{"compound": "(0001) hexagonal V-Pt-Al compound VPtAl surface", "space_group": "P6₃/mmc", "method": "r2SCAN", "surface energy per unit area [J/m^2]": 1.61}
{"compound": "(001) tetragonal Hf₃GeO₈ surface", "space_group": "I4̄2m", "method": "r2SCAN+rVV10", "surface energy per unit area [J/m^2]": 1.64}
{"compound": "inverse spinel Zn2SnO4", "space_group": "Imma", "system": "(110) surface", "method": "r2SCAN+rVV10", "remark": "may be polar", "surface energy per unit area [J/m^2]": 1.77}
{"compound": "YCo3Ni2", "space_group": "Cmmm", "system": "(010) surface", "method": "r2SCAN", "surface energy per unit area [J/m^2]": 1.90}
{"compound": "NbW2B4", "space_group": "Immm", "system": "(112) surface", "method": "r2SCAN", "surface energy per unit area [J/m^2]": 2.19}
{"compound": "(100) cubic Sc-Ta-Os compound Sc₃TaOs₄ surface", "space_group": "Im3̄m", "method": "r2SCAN", "surface energy per unit area [J/m^2]": 2.79}
{"compound": "SrAg4Cd", "space_group": "Cmmm", "system": "(130) surface", "method": "r2SCAN", "surface energy per unit area [J/m^2]": 0.81}
{"compound": "rhombohedral Li₂Ta₄O₁₁ (lithium tantalum oxide)", "space_group": "R3̄c", "system": "(101̄4) slab", "method": "r2SCAN+rVV10", "surface energy per unit area [J/m^2]": 1.30}
{"compound": "Li4MgAu", "space_group": "P6/mmm", "system": "(21-30) surface", "method": "r2SCAN", "surface energy per unit area [J/m^2]": 0.64}
{"compound": "(101̄2) hexagonal Zr₅Sb₃O surface", "space_group": "P6₃/mcm", "method": "r2SCAN", "surface energy per unit area [J/m^2]": 1.06}
{"compound": "(107) tetragonal Hf-Hg compound Hf₂Hg surface", "space_group": "I4/mmm", "method": "r2SCAN+rVV10", "surface energy per unit area [J/m^2]": 1.94}
{"compound": "tetragonal Ta₂CrB₂ (tantalum chromium boride)", "space_group": "P4/mbm", "system": "(110) slab, non-spin-polarized", "method": "r2SCAN", "surface energy per unit area [J/m^2]": 3.95}
{"compound": "(110) orthorhombic RbSF₅ surface", "space_group": "Pnma", "method": "r2SCAN+rVV10", "surface energy per unit area [J/m^2]": 0.21}
{"compound": "tetragonal Zn₅In₂S₈ (zinc indium sulfide)", "space_group": "I4̄m2", "system": "(112) slab", "method": "r2SCAN", "surface energy per unit area [J/m^2]": 0.48}
{"compound": "(101̄1) trigonal SrFeSbO₆ surface", "space_group": "P312", "method": "r2SCAN", "remark": "may be polar", "surface energy per unit area [J/m^2]": 1.15}
{"compound": "Ti2V3C4", "space_group": "C2/m", "system": "(001) surface", "method": "r2SCAN", "surface energy per unit area [J/m^2]": 2.38}
{"compound": "tetragonal Pd₇InAs₂ (palladium indium arsenide)", "space_group": "I4/mmm", "system": "(001) slab", "method": "r2SCAN+rVV10", "surface energy per unit area [J/m^2]": 1.23}
{"compound": "SrSnI4", "space_group": "C2/m", "system": "(100) surface", "method": "r2SCAN", "surface energy per unit area [J/m^2]": 0.02}
{"compound": "(112̄0) trigonal Ti-Mo-Ga compound Ti₃MoGa₂ surface", "space_group": "P3̄m1", "method": "PBEsol", "surface energy per unit area [J/m^2]": 2.27}
{"compound": "(001) stannite Cu₂HgGeS₄ surface", "space_group": "I4̄2m", "method": "r2SCAN", "surface energy per unit area [J/m^2]": 0.37}
{"compound": "(100) orthorhombic Sc-Pd-Ga compound ScPdGa surface", "space_group": "Pnma", "method": "r2SCAN", "surface energy per unit area [J/m^2]": 1.47}
{"compound": "Ti3C2 MXene", "space_group": "P63/mmc", "system": "(0001) surface", "method": "r2SCAN", "surface energy per unit area [J/m^2]": 1.73}
{"compound": "rhombohedral YBiSe₃ (yttrium bismuth selenide)", "space_group": "R3m", "system": "(0001) slab", "method": "r2SCAN", "remark": "may be polar", "surface energy per unit area [J/m^2]": 0.08}
{"compound": "(013) orthorhombic ordered Bi₂Se₁.₅S₁.₅ surface", "space_group": "Pmc2₁", "method": "r2SCAN+rVV10", "surface energy per unit area [J/m^2]": 0.37}